Calculated properties

Task: estimate the LDA on r2SCAN+rVV10 geometries result for a t-ZrO2 (110) slab in vacuum (P42/nmc, 2 cation layers) (indexed on a 3.6 × 3.6 × 5.2 Å cell, with 2 H2O taken up on each face per 26 Å² cell) (remark: not checked against measurements).
Answer: relative energy ΔE taking the bulk m-phase (P21/c) and isolated H2O at 0 K as zero -450.8 meV per cation and bulk energy of the parent phase with respect to monoclinic P21/c bulk 54.7 meV per cation

Task: estimate the r2SCAN+rVV10 result for a freestanding HfO2 membrane with (111) faces and 5 cation layers, derived from the centrosymmetric Pbcn polymorph (indexed on a 4.9 × 5.7 × 5.2 Å cell, with 4 H2O taken up on each face per 48 Å² cell) (remark: not checked against measurements).
Answer: relative energy ΔE taking the bulk m-phase (P21/c) and isolated H2O at 0 K as zero 29.0 meV per cation and bulk energy of the parent phase with respect to monoclinic P21/c bulk 120.4 meV per cation

Q: What does r2SCAN+rVV10 give for an unsupported (-111) nanosheet comprising 3 cationic layers of m-Hf0.5Zr0.5O2 (P21/c) (Hf and Zr in alternate planes, with 4 H2O taken up on each face per 44 Å² cell) (remark: not checked against measurements)?
A: The relative energy ΔE taking the bulk m-phase (P21/c) and isolated H2O at 0 K as zero is -182.3 meV per cation.